Computed values

r²SCAN predicts that a (100)-oriented Ruddlesden-Popper Rb$_{3}$Cd$_{2}$Cl$_{7}$ surface (7.8 Å thick) has a theoretical VBM–CBM gap of 3.25 eV.
r²SCAN gives hexagonal Nb$_{2}$Mn$_{3}$Pt in P6$_{3}$/mmc an average DOS within approximately ±0.4 eV of the Fermi level of 0.916 states/eV per atom.
r²SCAN+SOC gives a (100)-oriented tetragonal Nb$_{2}$WSi$_{2}$ surface in P4/mbm (9.8 Å thick) an electron work function of 4.40 eV.
HSE06 predicts that a (010)-oriented orthorhombic Pt$_{2}$Cu surface in Cmcm (11.5 Å thick) (remark: doubtful: it includes the strain energy of another functional's geometry) has a surface energy γ of 2.21 J m⁻².
PBEsol gives trigonal BaSrZn$_{2}$SiSn in P3m1 (remark: without LO-TO splitting) a top zone-centre optical mode of 240 cm^-1.
PBEsol gives Zr2O in Pnnm a Debye temperature from elastic constants of 500.2 K.
r²SCAN predicts that triclinic Ga$_{8}$As$_{5}$SeSb$_{2}$ in P1 (two dopants in close proximity) has a theoretical max. energy gap near E$_{F}$ of 0.283 eV and a theoretical energy separation between the highest filled and lowest empty states of 0.000 eV.
PET-OMat-S+D3(BJ) (machine-learned potential) predicts that a (010)-oriented monoclinic Ga$_{5}$NPAs$_{3}$ surface in Cm (7.6 Å thick) has a surface energy γ of 0.78 J m⁻².
HSE06 gives Zr substituting for U in UWB4 in Cmmm (1 in 4) an average DOS within approximately ±0.4 eV of the Fermi level of 0.264 states/eV per atom, a DOS spin polarization near E$_{F}$ of 0.41 % and a largest local magnetic moment (spin contribution) of 1.549 μB.
r²SCAN gives an antimony-on-niobium substitution ($\mathrm{Sb_{Nb}}$) in C15 NbCr$_{2}$ in Fd$\bar{3}$m (1/8 substitution) a substitutional energy of 0.29 eV.
r²SCAN+D3(BJ) predicts that a neutral selenium self-interstitial ($\mathrm{Se_{i}}$) in tetragonal HfTaSe in P4/nmm (24-atom supercell) has a maximum atomic displacement in the host lattice of 0.516 Å.
r²SCAN predicts that rhombohedral Pt$_{7}$Ag$_{6}$ in R$\bar{3}$m (remark: doubtful) has an average DOS within approximately ±0.4 eV of the Fermi level of 0.445 states/eV per atom.